DFT results

Within GGA-PBEsol, a (100) slab of GeSiTi [Fdd2] (3.7 Å thick film) is found to have a WF of 4.0 eV.
Within PBE+D3(BJ), a (100) slab of Li3Mg2 [C2/m] (14.4 Å thick film) is found to have a WF of 3.6 eV.
Within GGA-PBE, a (001) slab of Ge4Mo2Si2W [C2/m] (12.5 Å thick film) is found to have a WF of 4.4 eV.
The (10-11) surface of GeP3 [R-3m] (10.3 Å film) was studied in GGA-PBE, where its WF equals 4.4 eV.